an extra Li atom in amorphous Ta36Si14N50, relaxed from the largest voids, mean over sites by PBEsol on r2SCAN geometries (remark: not checked against measurements; a learned potential made the glass; the glass settled further at some sites) -> solution energy referenced to bulk Li -1.24 eV
cleavage of fluorine from surface-bound TaF2, with TaF and F both staying adsorbed, on Al3Ta(110) terminated by aluminum by RPBE//rev-vdW-DF2 (remark: this method puts whole depositions too far uphill) -> reaction energy relative to isolated adsorbed species, without coadsorbate interactions 0.18 eV
amorphous 1:1:4 indium-gallium-zinc oxide, O atom (neighbours Zn at 1.99 Å (which has 4 O), Zn at 2.00 Å (4 O), Zn at 2.02 Å (3 O), Zn at 2.03 Å (3 O); 1.81 Å from the defect) at an O vacancy holding two H (charge 0; as two H on metals; the missing O was bonded to 4 Zn; nearest metals Zn at 1.9 Å, Zn at 2.0 Å, Zn at 2.1 Å, Zn at 2.1 Å and Zn at 3.7 Å) by HSE06 ΔSCF on r2SCAN geometries (remark: not checked against measurements; a learned potential made the glass; includes a lasting rearrangement of the glass) -> ΔBE(O 1s) relative to the O mean in the defect-free film 0.00 eV
gas-phase reaction Cu(acac)(py) → Cu(acac) + pyridine, acac: acetylacetonato, py: pyridine by ωB97M-V//PBE0-D3(BJ) (remark: this method missed its lab check) -> bond dissociation enthalpy at 298 K 124.9 kJ mol⁻¹, Δ_rG (298 K, 1 bar) 78 kJ mol⁻¹, Δ_rG (500 K, 1 bar) 43 kJ mol⁻¹, Δ_rG (700 K, 1 bar) 9 kJ mol⁻¹
gaseous CuCp(py)⁺, doublet, cation of: (cyclopentadienyl)(pyridine)copper by ωB97X-D3(BJ) -> minimum Cu–C distance between central atom and ligand 2.160 Å, longest Cu(center)–C(ligand) distance 2.290 Å, Cu–N interatomic distance 1.934 Å, Cp–Cu–N bond angle 159 deg
the gas-phase dissociation GeEtCl → GeCl + C2H5 by PBE0-D3(BJ)//ωB97X-D3(BJ) (remark: not checked against measurements) -> bond cleavage energy at 0 K 2.47 eV
gas-phase dissociative ionization e⁻ + CoMe2 → CoMe⁺ + CH3 + 2 e⁻ by B2GP-PLYP-D3(BJ)//ωB97X-D3(BJ) (remark: not checked against measurements) -> 0 K thermochemical threshold energy 9.59 eV
Ge (Fd-3m) doped with 1.56 at.% substitutional Ga (6.8×10²⁰ cm⁻³), neutral dopants arranged periodically, fixed undoped r2SCAN cell, without spin-orbit interaction, E_c evaluated at L by HSE06 on r2SCAN geometries (remark: this method missed its lab check; the band edge that is followed isn't the host's outermost in this method) -> theoretical energy gap change due to doping, between the band edges of host character -0.048 eV
a free-standing (001) film of 6 cation layers cut from θ (C2/m) Al2O3, indexed on a 11.8 × 2.9 × 5.6 Å cell, 2×1 cell, with 3 H2O taken up on each face per 34 Å² cell by one-shot HSE06 on r2SCAN+rVV10 orbitals and geometries (remark: not checked against measurements; some molecules are loosely bound and turn easily; sensitive to the arrangement of H; the k-mesh can miss a band edge) -> ionisation energy on the higher-vacuum-level side 8.28 eV, surface ionization potential on the side where the vacuum level lies lower 7.80 eV, electron affinity of the surface with the higher vacuum level 1.68 eV, electron affinity (E_vac − E_C), lower-E_vac surface 1.20 eV, theoretical VBM–CBM gap (counting any surface states) 6.6 eV
bare Ru(0001), O atom (bonded to Ru, and to 2 Ru of the surface; one of 2 alike) of intact adsorbed RuO4, coverage 0.99 per nm² by r2SCAN+rVV10 (remark: partly dissociated, with a bond stretched by over 18%; at best metastable, as a reacted form is lower) -> length of the O–Ru bond 2.05 Å, closest O–Ru contact distance to the surface 2.03 Å, longest O–Ru bond length to the surface 2.05 Å, vertical distance above the highest heavy atom of the adsorbate-free surface 1.6 Å
amorphous In-Ga-Zn oxide (In:Ga:Zn = 4:1:1), Zn atom (bonded to 4 O; to 5 O without the defect; 3.49 Å from the defect) at interstitial H (charge -1; as H on metal; nearest metals In at 1.8 Å, In at 2.5 Å, In at 2.9 Å, Zn at 3.3 Å and Zn at 3.5 Å) by r²SCAN (remark: not checked against measurements; a learned potential made the glass; usually not the lowest form at this charge; includes a lasting rearrangement of the glass; without the cell's charged background, about 0.2 eV higher per unit of positive charge; with the core hole its sign may differ) -> ΔE_B(Zn 1s, initial state) with respect to the pristine-film Zn average 0.13 eV, change in the atom's initial-state Zn 1s binding energy on introducing the defect -0.39 eV
amorphous In-Zn oxide (In:Zn = 1:1), O atom (bonded to 2 In and 2 Zn; 3.94 Å from the defect) at interstitial H (charge -1; as H on metal; nearest metals In at 1.8 Å, Zn at 2.3 Å, Zn at 2.6 Å, Zn at 2.7 Å and In at 3.2 Å) by r²SCAN (remark: not checked against measurements; a learned potential made the glass; usually not the lowest form at this charge; without the cell's charged background, about 0.2 eV higher per unit of positive charge; with the core hole its sign may differ) -> ΔE_B(O 1s, initial state) with respect to the pristine-film O average -0.41 eV, change in the atom's initial-state O 1s binding energy on introducing the defect -0.15 eV
a-InGaZnO4 (cooling rate 270 K/ps), In atom (bonded to 5 O; 3.98 Å from the defect) at an O vacancy holding one H (charge +1; as H on metal; the missing O was bonded to 2 In and 1 Zn; nearest metals Zn at 1.9 Å, In at 2.1 Å, In at 2.3 Å, Ga at 3.2 Å and Ga at 3.3 Å) by r²SCAN (remark: such values missed their lab check, which had only other elements; a learned potential made the glass) -> ¹¹⁵In C_Q 194 MHz, EFG asymmetry parameter η 0.71
lutetium-doped wurtzite AlN (33.3% of cation sites), (0001) film, biaxial strain ε = +3%, one Al32Lu16N48 quasirandom cell, no domain walls by LDA (remark: the same calculation in r2SCAN+rVV10 missed its lab check) -> effective thin-film piezoelectric coefficient d33,f (substrate-clamped, along the surface normal) 19.28 pm/V
B-diniobium pentoxide, Mo on the Nb site (MoNb) by r²SCAN (remark: the spin is unsure) -> on-site magnetic moment of Mo in the -2 charge state, integrated over the PAW sphere 1.94 Bohr magnetons
a single Cu adatom at a close-packed step, with Ge in every second site of its edge, of Cu(100) by transition-state theory on RPBE with r2SCAN+rVV10's prefactor (remark: the same calculation in r2SCAN+rVV10 missed its lab check on barriers; the added element's arrangement is assumed) -> terrace hopping rate per path at 25 °C 7300 s⁻¹, terrace hopping rate per path at 100 °C 410000 s⁻¹, terrace hopping rate per path at 250 °C 4e+07 s⁻¹, terrace hopping rate per path at 400 °C 5.1e+08 s⁻¹
aqueous-phase complexation reaction TaO(OH)3(H2O)2 + C4H6O6 ⇌ Ta(C4H4O6)(OH)3(H2O) + 2 H2O, ligand, in any protonation state: L-tartrate by LC-ωPBE-D3(BJ)/SMD//B3LYP-D4 with no outer waters (remark: not checked against measurements, and ωB97M-V/SMD's mean absolute error on binding constants is 8.1 log units) -> base-10 logarithm of the equilibrium constant at 25 °C 13.6
GaAs (F-43m) with 6.25% of the As atoms replaced by Se (1.4×10²¹ cm⁻³), regularly spaced neutral dopants, constrained to the pristine r2SCAN cell, no SO coupling by TASK on r2SCAN geometries (remark: the same calculation in HSE06 missed its lab check) -> BM shift (undoped host, RBA, same electron density n) 0.910 eV, electron optical mass (pristine host, rigid-band model, same carrier concentration) 0.239 m0, unscreened plasma energy of the undoped host in the rigid-band approximation at the same electron concentration 2.82 eV
the gas-phase reaction Cu(hfac)(vtms) + H2 → CuH(vtms) + Hhfac, hfac: hexafluoroacetylacetonato, vtms: vinyltrimethylsilane by ωB97M-V//PBE0-D3(BJ) (remark: not checked against measurements) -> reaction enthalpy at 298 K 163.7 kJ mol⁻¹, Δ_rG (298 K, 1 bar) 139 kJ mol⁻¹, Δ_rG (500 K, 1 bar) 120 kJ mol⁻¹, Δ_rG (700 K, 1 bar) 102 kJ mol⁻¹
gas-phase reaction MoOF4 + SiH3NHSiH3 → MoO(N(SiH3)2)F3 + HF, second reactant: a molecular model of an imide bridge; surface modeled: silicon nitride by r2SCAN-D4//ωB97X-D3(BJ) (ωB97X-V for some structures) (remark: not checked against measurements; the saddle lies below the separated products) -> ΔH‡ (298 K, singlet path, vs. separated reactants) 35.3 kJ mol⁻¹
InMe3 adsorbed on Si(100)-(2×1), with one Cl on each dimer atom, associative (non-dissociative) adsorption at 0.85 nm⁻² by CCSD(T)-corrected RPA+rSE//r2SCAN+rVV10 (remark: not checked against measurements; at best metastable, as a reacted form is lower in r2SCAN+rVV10) -> adsorbate binding energy E_b (more negative = stronger binding) -0.40 eV
(001)-oriented SrRuO3/P4mm-BaTiO3/SrRuO3 heterostructure with SrO-terminated electrodes under short-circuit boundary conditions, t_FE = 13 cation layers, TiO2-terminated, cubic perovskite SrRuO3 strained to the FE lattice, sharp interfaces, single domain by PBEsol with a finer k-mesh on r2SCAN+rVV10 geometries (remark: the same calculation in HSE06 missed its lab check; a band edge may be pinned at the Fermi level) -> electron barrier height for polarization directed away from the interface 0.78 eV, electron barrier Φ_e at the interface with positive bound polarization charge 0.28 eV, hole barrier Φ_h at the interface with negative bound polarization charge 1.02 eV, hole Schottky barrier height with polarization pointing toward the interface 1.51 eV
As-doped 2H-WSe2 (P63/mmc, 6.25% of Se sites substituted, 2.0×10²¹ cm⁻³), layered crystal in bulk form, neutral dopant superlattice, r2SCAN+rVV10 cell parameters of the undoped host, SOC excluded by HSE06 on r2SCAN+rVV10 geometries (remark: not checked against measurements) -> total magnetic moment per dopant 0.33 Bohr magnetons, As magnetic moment 0.04 Bohr magnetons, magnetic moment on the ligands of As 0.17 Bohr magnetons
fluorinated monoclinic ZrO2(-111), with 18.0 F per nm², reaction Zr(HCOO)4* → Zr vacancy + Zr(HCOO)4(g) at a top Zr atom (originally bonded to already come out onto the surface, 6.4 Å from its site, and has 6 F), in a rebuilt form of the surface, 1.33 nm² cell by RPBE//r2SCAN+rVV10 (remark: not checked against measurements; includes a rearrangement of the surface; the surface has many rebuilt forms, and lower ones may exist; the surface is metastable, as it has a lower form) -> etch product desorption energy 0.42 eV
CH2CO* dissociation to CH2C* + O* at the (111) surface of platinum by r2SCAN+rVV10//rev-vdW-DF2 (remark: not checked against measurements) -> reaction energy relative to isolated adsorbed species, without coadsorbate interactions 0.37 eV
reaction Rh(acac)(CO)2* + H* → Rh(CO)2* + Hacac* on Rh(111), Hacac: acetylacetone (enol), acac: acetylacetonate by harmonic transition-state theory on optB88-vdW//rev-vdW-DF2 (remark: the same calculation in rev-vdW-DF2 missed its lab check on barriers; the saddle is only one stage's, and another may be higher; DFT didn't follow the whole path) -> log10 of the forward rate coefficient in s⁻¹ per surface site at 200 °C, for unit coverages of the reactants -1.5, log10 of the forward rate coefficient in s⁻¹ per surface site at 300 °C, for unit coverages of the reactants 1.1, log10 of the forward rate coefficient in s⁻¹ per surface site at 400 °C, for unit coverages of the reactants 3.0, log10 of the backward rate constant in site⁻¹ s⁻¹ at 300 °C and unit coverages 6.9
rock salt GaN with Mg on 25% of the cation sites and Ti on 25% of the cation sites, stress-free, one quasi-random Ga24Mg12Ti12N48 cell by r2SCAN+rVV10 (remark: not checked against measurements) -> unit-cell parameter a 4.247 Å
Pca2_1 HfO2 (001) slab in vacuum (8 cation layers), bare surfaces, in-plane lattice vectors optimized, as-cleaved areas, polar c-axis, faces assigned from the as-cleaved polarization by HSE06 on r2SCAN+rVV10 geometries (remark: not checked against measurements) -> relative energy of the parent bulk polymorph, referenced to bulk monoclinic P21/c 72.4 meV per cation
Ni(CH2CHCH2)2 on the Ni/Si-terminated (111) surface of NiSi by optB88-vdW//rev-vdW-DF2 (remark: the same calculation in rev-vdW-DF2 missed its lab check) -> adsorption energy ΔE_ads (exothermic negative) -3.25 eV, formation energy E_f with respect to solid nickel and gaseous CH4 and H2 4.02 eV
Mo(110) (clean surface), reaction Ru(EtCp)2 → Ru(EtCp)* + EtCp* (Ru(EtCp)2 = bis(ethylcyclopentadienyl)ruthenium) at a full inhibitor layer of 3-hexyne (bound by hexyne → C6H9* + ½ H2; 3.3 per nm²), less one molecule per cell,, supercell area of 1.54 nm² by rev-vdW-DF2//r2SCAN+rVV10 (remark: not checked against measurements; a spectator ligand has slipped on or left its metal; the inhibitors move aside, over an unknown barrier) -> ΔE_rxn (separated reactants → adsorbed products) 0.99 eV
the reaction TaBr* + H* → Ta* + HBr* on N-terminated ε-TaN(10-11) by RPBE//rev-vdW-DF2 (remark: a much lower path may exist; no saddle, and the path may rise further) -> E_a along the proposed path (from separately adsorbed reactants) 3.95 eV
pristine (10-10)-oriented slab of wurtzite-phase ZnO, N atom (in C4H12HfN2; bonded to 2 C and Hf, and to Zn of the surface; one of 2 alike) of the adsorbed product of the step Hf(NMe2)3* → Hf(NMe2)2* + NMe2* (earlier: Hf(NMe2)4 dissociates at its bond to NMe2), surface coverage 0.75 nm⁻² by PBEsol ΔSCF on r2SCAN+rVV10 geometries (remark: its lab check passed, but had no case like this; the product may have lower forms) -> E_B(N 1s) (adsorbate-free surface E_vac = 0, calibrated to one experimental line) 403.52 eV